Within r²SCAN with a full core hole, an O atom (neighbours Ga at 1.89 Å (which has 4 O), In at 2.13 Å (5 O), In at 2.27 Å (5 O), In at 2.32 Å (5 O)) in non-crystalline In–Ga–Zn oxide with [In]:[Ga]:[Zn] = 2:2:1 (undefected host, quenched structure no. 7, broadening width 1 eV, energies corrected to reproduce the experimental peak in ZnO) (remark: such values missed their lab check; a learned potential made the glass) is found to have an onset of the O K-edge absorption (where the cross-section reaches 0.25 Mb) of 532.02 eV, a centroid of the O K-edge absorption (over 528 to 548 eV) of 538.52 eV, a peak energy of the O K-edge absorption (1st of 3 peaks) of 533.8 eV, a peak energy of the O K-edge absorption (2nd of 3 peaks) of 538.1 eV and a peak energy of the O K-edge absorption (3rd of 3 peaks) of 540.1 eV.